Computed values

Crystal	Space group	Functional	Remark	Excess enthalpy over a mechanical mixture of Amm2 MgGa2GeN4 and Amm2 MgAl2GeN4 [meV per atom]
Mg2AlGa3Ge2N8	Cm, monoclinic	HSE06	doubtful: it includes the strain energy of another functional's geometry	1.100